Calculated properties

B_Si substituent at a Si dangling-bond site with three N back-bonds near the Si3N4/polar-GaN interfaces, 5.1 Å into the amorphous Si3N4 from interface 2, the N face, (000-1), of GaN against Si3N4
functional: HISS
remark: one site in one model; shallow levels aren't counted
charge state stable throughout the band gap of GaN: 0.00 e